(001)-oriented rock-salt MgO/ZnO superlattice, cation planes per layer: 3 and 1 alternating, stress: 0, space group: P4/mmm, axes: pseudocubic, a ≤ b / PBEsol on r²SCAN+rVV10 geometries (remark: this method missed its lab check) / a-axis high-frequency permittivity ε∞ 3.68 / clamped-ion permittivity along the b axis 3.68 / ε∞ (E ∥ c) 3.58
Al-substituted anatase TiO₂ with 2 Al on the Ti sublattice and 1 vacancy on the O sublattice per 32 f.u., space group C2/m, lowest-energy configuration sampled, fully relaxed at zero pressure, a ≤ b in the parent anatase frame / GGA-PBEsol (remark: the same calculation in PBEsol on the r2SCAN+rVV10 structure missed its lab check) / a-axis high-frequency permittivity ε∞ 6.46 / clamped-ion permittivity along the b axis 6.33 / ε∞ (E ∥ c) 5.97